DFT results

Q: What does r²SCAN shifted to the HSE06 gap give for Ag2Ru2O7 (space group C2/m)?
A: The theoretical onset–gap separation (E<sub>onset</sub> − E<sub>gap</sub>) is 0.04 eV, the threshold energy for direct absorption of 10 per micrometer is 1.66 eV, the α<sub>dir</sub>(589 nm) is 39 per μm and the maximum theoretical PV efficiency for a 0.5-micrometer-thick absorber (direct absorption only) is 30.3 %.

Task: estimate the r²SCAN shifted to the HSE06 gap result for KNaAgF6 (space group C2).
Answer: theoretical onset–gap separation (E<sub>onset</sub> − E<sub>gap</sub>) 0.03 eV, threshold energy for direct absorption of 10 per micrometer 3.94 eV, α<sub>dir</sub>(589 nm) 0.00 per μm and maximum theoretical PV efficiency for a 0.5-micrometer-thick absorber (direct absorption only) 3.8 %

Q: What does r²SCAN+U shifted to the HSE06 gap give for monoclinic Ac<sub>2</sub>CuCoO<sub>6</sub> (space group C2/m)?
A: The theoretical onset–gap separation (E<sub>onset</sub> − E<sub>gap</sub>) is 0.84 eV and the threshold energy for direct absorption of 10 per micrometer is 2.09 eV.

Q: What does r²SCAN+rVV10 shifted to the HSE06 gap give for monoclinic Tl<sub>2</sub>PrPmS<sub>4</sub> (space group P2/m) (remark: 4f levels left out)?
A: The theoretical onset–gap separation (E<sub>onset</sub> − E<sub>gap</sub>) is 0.87 eV, the threshold energy for direct absorption of 10 per micrometer is 3.81 eV, the α<sub>dir</sub>(589 nm) is 0.00 per μm and the maximum theoretical PV efficiency for a 0.5-micrometer-thick absorber (direct absorption only) is 3.4 %.

Q: What does r²SCAN+U+rVV10 shifted to the HSE06 gap give for RbMnSeCl6 (space group P1)?
A: The theoretical onset–gap separation (E<sub>onset</sub> − E<sub>gap</sub>) is 0.03 eV, the threshold energy for direct absorption of 10 per micrometer is 1.45 eV, the α<sub>dir</sub>(589 nm) is 0.00 per μm and the maximum theoretical PV efficiency for a 0.5-micrometer-thick absorber (direct absorption only) is 17.8 %.

Q: What does r²SCAN+rVV10 shifted to the HSE06 gap give for C20H14F2N2 (space group P21/c)?
A: The theoretical onset–gap separation (E<sub>onset</sub> − E<sub>gap</sub>) is 0.04 eV, the threshold energy for direct absorption of 10 per micrometer is 2.53 eV, the α<sub>dir</sub>(589 nm) is 0.00 per μm and the maximum theoretical PV efficiency for a 0.5-micrometer-thick absorber (direct absorption only) is 12.2 %.

Q: What does r²SCAN+U+rVV10 shifted to the HSE06 gap give for TlAgCrCl6 (space group C2)?
A: The theoretical onset–gap separation (E<sub>onset</sub> − E<sub>gap</sub>) is 0.04 eV, the threshold energy for direct absorption of 10 per micrometer is 1.14 eV, the α<sub>dir</sub>(589 nm) is 12 per μm and the maximum theoretical PV efficiency for a 0.5-micrometer-thick absorber (direct absorption only) is 29.9 %.

Q: What does r²SCAN shifted to the HSE06 gap give for monoclinic BiOsSe (space group P2<sub>1</sub>/c)?
A: The theoretical onset–gap separation (E<sub>onset</sub> − E<sub>gap</sub>) is 0.24 eV, the threshold energy for direct absorption of 10 per micrometer is 1.52 eV, the α<sub>dir</sub>(589 nm) is 25 per μm and the maximum theoretical PV efficiency for a 0.5-micrometer-thick absorber (direct absorption only) is 25.8 %.

Q: What does r²SCAN+rVV10 shifted to the HSE06 gap give for tetragonal K<sub>2</sub>GaI<sub>5</sub> (space group I4mm)?
A: The theoretical onset–gap separation (E<sub>onset</sub> − E<sub>gap</sub>) is 0.24 eV, the threshold energy for direct absorption of 10 per micrometer is 2.73 eV, the α<sub>dir</sub>(589 nm) is 0.00 per μm and the maximum theoretical PV efficiency for a 0.5-micrometer-thick absorber (direct absorption only) is 14.2 %.

Q: What does r²SCAN shifted to the HSE06 gap give for tetragonal MgRuSbO<sub>6</sub> (space group P4<sub>2</sub>nm)?
A: The theoretical onset–gap separation (E<sub>onset</sub> − E<sub>gap</sub>) is 0.22 eV, the threshold energy for direct absorption of 10 per micrometer is 2.82 eV, the α<sub>dir</sub>(589 nm) is 0.74 per μm and the maximum theoretical PV efficiency for a 0.5-micrometer-thick absorber (direct absorption only) is 16.4 %.

Q: What does r²SCAN+rVV10 shifted to the HSE06 gap give for rhombohedral RbCeTe<sub>2</sub> (space group R-3m)?
A: The theoretical onset–gap separation (E<sub>onset</sub> − E<sub>gap</sub>) is 0.91 eV, the threshold energy for direct absorption of 10 per micrometer is 3.65 eV, the α<sub>dir</sub>(589 nm) is 0.00 per μm and the maximum theoretical PV efficiency for a 0.5-micrometer-thick absorber (direct absorption only) is 5.8 %.

Task: estimate the r²SCAN+rVV10 shifted to the HSE06 gap result for hexagonal BaAgSb (space group P-6m2).
Answer: theoretical onset–gap separation (E<sub>onset</sub> − E<sub>gap</sub>) 0.72 eV, threshold energy for direct absorption of 10 per micrometer 1.91 eV, α<sub>dir</sub>(589 nm) 19 per μm and maximum theoretical PV efficiency for a 0.5-micrometer-thick absorber (direct absorption only) 9.6 %

Task: estimate the r²SCAN+rVV10 shifted to the HSE06 gap result for C28H26N2Te2 (space group P-1).
Answer: theoretical onset–gap separation (E<sub>onset</sub> − E<sub>gap</sub>) 0.00 eV, threshold energy for direct absorption of 10 per micrometer 2.27 eV and maximum theoretical PV efficiency for a 0.5-micrometer-thick absorber (direct absorption only) 23.7 %

Q: What does r²SCAN+rVV10 shifted to the HSE06 gap give for monoclinic BiInS<sub>2</sub> (space group P2<sub>1</sub>/m)?
A: The theoretical onset–gap separation (E<sub>onset</sub> − E<sub>gap</sub>) is 0.08 eV, the threshold energy for direct absorption of 10 per micrometer is 1.67 eV, the α<sub>dir</sub>(589 nm) is 21 per μm and the maximum theoretical PV efficiency for a 0.5-micrometer-thick absorber (direct absorption only) is 25.3 %.

Q: What does r²SCAN shifted to the HSE06 gap give for Na2Sc3Cl8 (space group Cm)?
A: The theoretical onset–gap separation (E<sub>onset</sub> − E<sub>gap</sub>) is 0.08 eV, the threshold energy for direct absorption of 10 per micrometer is 2.17 eV, the α<sub>dir</sub>(589 nm) is 1.5 per μm and the maximum theoretical PV efficiency for a 0.5-micrometer-thick absorber (direct absorption only) is 28.3 %.

Task: estimate the r²SCAN shifted to the HSE06 gap result for monoclinic Li<sub>4</sub>PdSbO<sub>6</sub> (space group C2).
Answer: theoretical onset–gap separation (E<sub>onset</sub> − E<sub>gap</sub>) 0.11 eV, threshold energy for direct absorption of 10 per micrometer 2.71 eV, α<sub>dir</sub>(589 nm) 0.00 per μm and maximum theoretical PV efficiency for a 0.5-micrometer-thick absorber (direct absorption only) 10.1 %

Q: What does r²SCAN+U shifted to the HSE06 gap give for NaFeCmWO6 (space group P21)?
A: The theoretical onset–gap separation (E<sub>onset</sub> − E<sub>gap</sub>) is 0.10 eV, the threshold energy for direct absorption of 10 per micrometer is 2.67 eV, the α<sub>dir</sub>(589 nm) is 0.00 per μm and the maximum theoretical PV efficiency for a 0.5-micrometer-thick absorber (direct absorption only) is 11.8 %.

Q: What does r²SCAN+rVV10 shifted to the HSE06 gap give for Ba2BiBr (space group R-3m)?
A: The theoretical onset–gap separation (E<sub>onset</sub> − E<sub>gap</sub>) is 0.16 eV, the threshold energy for direct absorption of 10 per micrometer is 1.83 eV, the α<sub>dir</sub>(589 nm) is 15 per μm and the maximum theoretical PV efficiency for a 0.5-micrometer-thick absorber (direct absorption only) is 28.0 %.

Q: What does r²SCAN+rVV10 shifted to the HSE06 gap give for monoclinic Tl<sub>3</sub>Ca<sub>2</sub>PaSe<sub>6</sub> (space group C2/m)?
A: The theoretical onset–gap separation (E<sub>onset</sub> − E<sub>gap</sub>) is 0.61 eV, the threshold energy for direct absorption of 10 per micrometer is 3.09 eV, the α<sub>dir</sub>(589 nm) is 0.00 per μm and the maximum theoretical PV efficiency for a 0.5-micrometer-thick absorber (direct absorption only) is 7.6 %.

Task: estimate the r²SCAN+rVV10 shifted to the HSE06 gap result for orthorhombic TlAuSe (space group Pmma).
Answer: theoretical onset–gap separation (E<sub>onset</sub> − E<sub>gap</sub>) 0.93 eV, threshold energy for direct absorption of 10 per micrometer 1.67 eV, α<sub>dir</sub>(589 nm) 21 per μm and maximum theoretical PV efficiency for a 0.5-micrometer-thick absorber (direct absorption only) 1.0 %

Q: What does r²SCAN+U shifted to the HSE06 gap give for triclinic Fe<sub>9</sub>Ti<sub>3</sub>O<sub>16</sub> (space group P-1)?
A: The theoretical onset–gap separation (E<sub>onset</sub> − E<sub>gap</sub>) is 0.36 eV, the threshold energy for direct absorption of 10 per micrometer is 2.60 eV, the α<sub>dir</sub>(589 nm) is 3.4 per μm and the maximum theoretical PV efficiency for a 0.5-micrometer-thick absorber (direct absorption only) is 20.6 %.

Task: estimate the r²SCAN shifted to the HSE06 gap + SOC result for SrCaPo2 (space group R-3m).
Answer: theoretical onset–gap separation (E<sub>onset</sub> − E<sub>gap</sub>) 0.41 eV, threshold energy for direct absorption of 10 per micrometer 2.34 eV, α<sub>dir</sub>(589 nm) 2.4 per μm and maximum theoretical PV efficiency for a 0.5-micrometer-thick absorber (direct absorption only) 19.5 %

Task: estimate the r²SCAN+rVV10 shifted to the HSE06 gap result for Sr4BiSbO (space group I4mm).
Answer: theoretical onset–gap separation (E<sub>onset</sub> − E<sub>gap</sub>) 0.14 eV, threshold energy for direct absorption of 10 per micrometer 2.29 eV, α<sub>dir</sub>(589 nm) 7.3 per μm and maximum theoretical PV efficiency for a 0.5-micrometer-thick absorber (direct absorption only) 26.1 %

Task: estimate the r²SCAN+rVV10 shifted to the HSE06 gap result for orthorhombic ZrTeS<sub>4</sub> (space group Pmn2<sub>1</sub>).
Answer: theoretical onset–gap separation (E<sub>onset</sub> − E<sub>gap</sub>) 0.03 eV, threshold energy for direct absorption of 10 per micrometer 1.82 eV and maximum theoretical PV efficiency for a 0.5-micrometer-thick absorber (direct absorption only) 28.6 %

Q: What does r²SCAN+rVV10 shifted to the HSE06 gap give for monoclinic Sn(SH)I (space group C2/m)?
A: The theoretical onset–gap separation (E<sub>onset</sub> − E<sub>gap</sub>) is 0.26 eV, the threshold energy for direct absorption of 10 per micrometer is 3.14 eV, the α<sub>dir</sub>(589 nm) is 0.00 per μm and the maximum theoretical PV efficiency for a 0.5-micrometer-thick absorber (direct absorption only) is 14.3 %.

Task: estimate the r²SCAN shifted to the HSE06 gap result for orthorhombic Cu<sub>2</sub>MgO<sub>4</sub> (space group Cmcm).
Answer: theoretical onset–gap separation (E<sub>onset</sub> − E<sub>gap</sub>) 0.23 eV, threshold energy for direct absorption of 10 per micrometer 2.09 eV, α<sub>dir</sub>(589 nm) 13 per μm and maximum theoretical PV efficiency for a 0.5-micrometer-thick absorber (direct absorption only) 20.2 %

Q: What does r²SCAN shifted to the HSE06 gap + SOC give for tetragonal BaAgPoF (space group P4/nmm)?
A: The theoretical onset–gap separation (E<sub>onset</sub> − E<sub>gap</sub>) is 0.09 eV, the threshold energy for direct absorption of 10 per micrometer is 2.42 eV, the α<sub>dir</sub>(589 nm) is 6.1 per μm and the maximum theoretical PV efficiency for a 0.5-micrometer-thick absorber (direct absorption only) is 28.9 %.

Task: estimate the r²SCAN shifted to the HSE06 gap result for ZnBa$_{2}$B$_{2}$S$_{6}$ (space group C2/m, no. 12).
Answer: theoretical onset–gap separation (E<sub>onset</sub> − E<sub>gap</sub>) 0.55 eV, threshold energy for direct absorption of 10 per micrometer 3.63 eV, α<sub>dir</sub>(589 nm) 0.0057 per μm and maximum theoretical PV efficiency for a 0.5-micrometer-thick absorber (direct absorption only) 8.3 %

Q: What does r²SCAN+rVV10 shifted to the HSE06 gap give for Cs2Ac2USe6 (space group C2/m)?
A: The theoretical onset–gap separation (E<sub>onset</sub> − E<sub>gap</sub>) is 0.72 eV, the threshold energy for direct absorption of 10 per micrometer is 3.91 eV, the α<sub>dir</sub>(589 nm) is 0.00 per μm and the maximum theoretical PV efficiency for a 0.5-micrometer-thick absorber (direct absorption only) is 3.9 %.

Task: estimate the r²SCAN shifted to the HSE06 gap result for monoclinic Cu<sub>2</sub>MnSnSe<sub>2</sub>S<sub>2</sub> (space group C2).
Answer: theoretical onset–gap separation (E<sub>onset</sub> − E<sub>gap</sub>) 0.03 eV, threshold energy for direct absorption of 10 per micrometer 2.05 eV, α<sub>dir</sub>(589 nm) 13 per μm and maximum theoretical PV efficiency for a 0.5-micrometer-thick absorber (direct absorption only) 31.9 %

Task: estimate the r²SCAN+rVV10 shifted to the HSE06 gap result for monoclinic Tl<sub>3</sub>La<sub>2</sub>HoSe<sub>6</sub> (space group C2/m) (remark: 4f levels left out).
Answer: theoretical onset–gap separation (E<sub>onset</sub> − E<sub>gap</sub>) 1.00 eV, threshold energy for direct absorption of 10 per micrometer 3.48 eV, α<sub>dir</sub>(589 nm) 0.00 per μm and maximum theoretical PV efficiency for a 0.5-micrometer-thick absorber (direct absorption only) 4.3 %

Q: What does r²SCAN shifted to the HSE06 gap give for orthorhombic YCoH<sub>4</sub> (space group Cmcm)?
A: The theoretical onset–gap separation (E<sub>onset</sub> − E<sub>gap</sub>) is 0.91 eV, the threshold energy for direct absorption of 10 per micrometer is 2.58 eV, the α<sub>dir</sub>(589 nm) is 1.6 per μm and the maximum theoretical PV efficiency for a 0.5-micrometer-thick absorber (direct absorption only) is 10.7 %.